DFT results

HSE06 predicts that a Ru-for-Ti substitution in Ruddlesden-Popper strontium orthotitanate (substitution level 1/5) has a computed E_LUMO − E_HOMO of 2.006 eV, a net spin magnetization integrated over the cell of 2 μ_B and a largest single-site spin moment (m_max) of 1.507 μ_B.
DD-RSH-CAM predicts that an Ir-for-W substitution in tungsten trioxide in P4̄2₁m (substitution level 1/8) has a computed E_LUMO − E_HOMO of 2.002 eV, a net spin magnetization integrated over the cell of 3 μ_B and a largest single-site spin moment (m_max) of 1.152 μ_B.